DFT results

At the DFT (LDA) level, Mo$_{2}$S$_{3}$Te (Imm2) shows a hole mass (harmonic mean over directions) of 2.348 m_e. At the DFT (PBEsol) level, antifluorite Mg$_{2}$Sn (Fm$\bar{3}$m) shows a density of 3.620 g/cm³, a mean distance to the nearest neighbour of 2.921 Å, a lattice constant a of 6.746 Å and a mean distance from the Sn site to its 8 nearest neighbours of 2.921 Å. In experiments on it, the density is 3.53 g/cm³ (antifluorite) and a = 6.76 Å (cF12). According to DFT (PBEsol), ScInGa2O6 (Cm) has a calculated band gap of 2.26 eV. According to PW91, Al$_{2}$AsSb (P3m1) has a mean electron mass of 0.10 m_e. According to DFT (PBEsol), CsBaBr3 (Pnma) has a volume of 39.9 Å³/atom. At the DFT (PBEsol) level, Ba$_{2}$InSbO$_{6}$ (P4/mmm) shows an energy of formation of -2.22 eV/atom. At the SevenNet-0+D3(BJ) (machine-learned potential) level, Cu2Nb4O11 (C2/m) shows a lowest optical phonon at the zone centre (negative if imaginary) of 35.22 cm⁻¹. According to DFT (PBEsol), ZrN (P6$_{3}$/mmc) has a density of states within about 0.2 eV of the Fermi level of 0.301 states/eV per atom. At the hybrid DFT (HSE06) level, a sheet of BiSb3Se2Te4 shows a calculated smallest direct gap of 1.317 eV. According to DFT (PBEsol), HfRu2N3 (P-3m1) has a volume of 10.0 Å³/atom. According to PET-MAD-S 1.6 (machine-learned potential), BaAg$_{2}$TiSe$_{4}$ (I222) has a volume of 27.2 Å³/atom. At the r2SCAN+rVV10 level, CdZnO$_{2}$ (P4/mmm) shows a density of states within about 0.2 eV of the Fermi level of 0.061 states/eV per atom. According to MACE-MPA-0+D3(BJ) (machine-learned potential), Ba$_{3}$SnTi$_{2}$O$_{9}$ (Cmmm) has an energy of formation of -3.02 eV/atom. At the GFN1-xTB (tight binding) level, HfTi$_{3}$N$_{4}$ (R$\bar{3}$m) (-1% strain applied along the [0001] axis) shows an energy relative to the unstrained cell of 0.868 meV/atom and a uniaxial stress, positive in tension of -2.913 GPa. According to DFT (PBE), In$_{2}$AsSb (P3m1) (+3% [0001] uniaxial strain, lateral dimensions fixed) has an energy relative to the unstrained cell of 6.751 meV/atom and a uniaxial stress, positive in tension of 2.434 GPa. At the GFN1-xTB (tight binding) level, fluorite-type CoSi2 (Fm-3m) (-1.2% biaxial strain in the (001) plane) shows a lowest optical phonon at the zone centre (negative if imaginary) of 290.5 cm⁻¹.